Simulation summary

Compound	Symmetry	System	Method	Remark	Result
GaInAuTi	#47	-	PBEsol+DMFT	-	highest long-lived on-site d-electron moment in the paramagnetic (PM) phase 0.212 Bohr magnetons; largest instantaneous d-electron local moment 1.684 Bohr magnetons; quasiparticle mass enhancement factor m*/m_b 1.194
ScLuCsF7	#38	-	DFT (r2SCAN)	-	cell length a 4.227 Å; b lattice parameter 6.702 Å; c-axis length 11.20 Å; volumetric mass density 5.084 g/cm³; average nearest-neighbour interatomic distance 2.193 Å
MgCdZn3S5	R3m	+2% biaxial strain in the (0001) plane, other dimensions held	DFT (r2SCAN)	-	strain-induced change in total energy 8.133 meV per atom; average in-plane stress (tensile positive) 2.933 GPa
MoNbTa	#139	-	BEEF-vdW	-	average DOS within approximately ±0.4 eV of the Fermi level 0.981 states/eV per atom; energy of mixing ΔE_mix (reference states: TaMo2 and TaNb2, both in space group P4/mmm) 11.16 meV per atom
LuH2I	#166	-	HSE06+D3(BJ)	-	frequency of the lowest Γ-point optical mode (negative values denote imaginary frequencies) 41.22 cm-1
Na2HPS4	#1	-	DFT-PBEsol	-	hole eff. mass (directional harmonic avg.) 1.553 m_0; polycrystalline shear modulus in the Voigt-Reuss-Hill approximation 5.29 GPa; VRH Young's modulus 13.99 GPa; Poisson's ratio (Hill) 0.322; polycrystalline P-wave velocity 3.234 km s⁻¹
CdPb2Se2Te	#156	-	GLLB-SC	-	hole eff. mass (directional harmonic avg.) 0.535 m_0
CdRbClBr2	#11	(001) in-plane biaxial strain of +1.5%	DFT-PBEsol	without LO-TO splitting	highest Γ-point phonon frequency 254 cm-1
Pb2BaO3	#15	-	AM05	-	effective mass of electrons 0.70 m_0
AlIn2PSb2	#156	-	DFT (r2SCAN)	-	frequency of the lowest Γ-point optical mode (negative values denote imaginary frequencies) 35.37 cm-1
KTaF6	Fm-3m	-	DFT (r2SCAN)	-	formation energy per atom -3.50 eV/atom
wurtzite ZnS	P63mc	+1% biaxial strain in the (10-10) plane	PET-OMAD-S (machine-learned potential)	-	strain-induced change in total energy 1.646 meV per atom; average in-plane stress (tensile positive) 1.356 GPa
Zr4HfS3Se7	#156	+1% uniaxial strain parallel to [11-20]	HSE06+D3(BJ)	-	calculated band gap 1.02 eV
Zr6CN5	#164	-	DFT (r2SCAN)	-	ρ(300 K) 18.1 μΩ-cm
L12 NiAu3	#221	-	SOGGA	-	polarization-averaged intraband plasma energy 6.009 eV; product of resistivity and electron mean free path, averaged over directions 9.146 10⁻¹⁶ Ω m²
Y3ZnAl3Si2	P-62m	-	r²SCAN+SOC	-	calculated band gap 0.00 eV